DFT results

DFT-PBEsol run on Cu4Ni2PtRh (Fmm2) finished: PtNiCu2–RhNiCu2 mixing energy (Pmm2 endmembers as reference) = 0.884 meV per atom, VRH Poisson's ratio = 0.339, aggregate compressional wave velocity VP = 5.115 km s⁻¹, isotropic aggregate VS = 2.526 km s⁻¹, θD from the mean sound velocity = 369.3 K
DFT-PBEsol run on GeHfSi3Ti (C2) (remark: without LO-TO splitting) finished: top zone-centre optical mode = 389 1/cm
HISS run on Na2MoO2Te2 (C2/c) finished: theoretical electronic band gap = 1.95 eV
DFT (LDA) run on Cd5SSe3Te (R3m), -2.4% uniaxial strain along [11-20] finished: E_strained − E_unstrained = 1.922 meV per atom, uniaxial stress (tension positive) = -0.973 GPa
DFT-PBEsol run on BeTe (F-43m), +1.12% shear strain between [110] and [001] finished: lowest zone-centre optic mode frequency (negative when imaginary) = 468.6 1/cm, directionally averaged lattice thermal conductivity κL at 300 K = 84.90 W/mK, isotopically pure lattice thermal conductivity κ_pure at 300 K, averaged over x, y and z = 174.0 W/mK
HSE03 run on Ag2CdSnTe4 (I-42m) finished: theoretical minimum direct energy gap = 0.403 eV
HISS run on C4Ti2V3 (C2/m) finished: density of states N(E) averaged over approximately EF ± 0.2 eV = 0.284 states/eV per atom
HISS run on HfTiCN (Pmma) finished: theoretical electronic band gap = 0.00 eV
SevenNet-l3i5 (machine-learned potential) run on GeO6SiSn (P312), -3% (0001) biaxial strain (remark: without LO-TO splitting) finished: top zone-centre optical mode = 766 1/cm
DFT-r2SCAN run on AlAs2BaO8 (P-3m1), at the lattice parameters of BaAlP2O8 finished: lowest zone-centre optic mode frequency (negative when imaginary) = -175.3 1/cm
optB88-vdW run on baddeleyite-type O2Ti, -1.5% (001) biaxial strain finished: theoretical minimum direct energy gap = 2.360 eV; vs expt.: unstrained O2Ti (anatase, I41/amd): smallest direct gap = 3.5 eV
WC run on AlCaIr2Ta (I-4m2) finished: E_form = -0.63 eV atom⁻¹
DFT-HSE06 run on Mo3S6Te2W (P3m1) finished: theoretical minimum direct energy gap = 1.691 eV
DFT-r2SCAN run on CsHIORb (Cm) finished: lowest zone-centre optic mode frequency (negative when imaginary) = 22.35 1/cm, average electronic part of the relative permittivity = 2.577, direction-averaged n(0) = 1.605
r2SCAN+SOC run on SSc2 (P63mc) finished: volume per atom = 20.7 A^3/atom
DFT-HSE06 run on SrCaPt2Ga2 (P-3m1) finished: theoretical electronic band gap = 0.00 eV